Calculated properties

Crystal & Symmetry & Functional & Remark & Result & observed \\
\hline
β-MoSi2 & - & DFT (PBEsol) & - & elastic stiffness constant C44 149.4 GPa & - \\
Mg4Ta2S9 & P-3c1, #165 & MACE-MPA-0 (machine-learned potential) & - & elastic stiffness constant C44 10.08 GPa; Hill-averaged Poisson ratio 0.388; longitudinal acoustic velocity (polycrystalline average) 4.627 km s⁻¹; shear sound speed (polycrystalline) 1.983 km s⁻¹; θD from elastic constants 244.3 K & - \\
rhombohedral KNbO3 & R3m, #160 & MACE-MPA-0 (machine-learned potential) & - & elastic stiffness constant C44 25.93 GPa; Hill-averaged Poisson ratio 0.360; longitudinal acoustic velocity (polycrystalline average) 5.553 km s⁻¹; shear sound speed (polycrystalline) 2.594 km s⁻¹; θD from elastic constants 363.2 K & - \\
austenite (Fe) & - & DFT (PBE) & not the ground state; doubtful & elastic stiffness constant C44 183.3 GPa & C44 77 GPa (γ (fcc), single crystal, 1428 K, adiabatic, approximate) \\